Simulation summary

V_O near the interface of amorphous HfO₂ deposited on monolayer WSe₂ (at a depth of 6.3 Å in amorphous HfO₂ from interface 2, 3-fold coordinated by Hf) was studied in HISS (remark: one site in one model; one charge is only metastable; the glass itself may hold the carrier; the defect moves or rebonds away from this site; not converged with the cell's size; a lower structure may be missing; the same calculation in HSE06 missed its lab check), where its Fermi level at the +2/0 charge-state crossover, relative to the monolayer WSe₂ VBM equals 2.80 eV.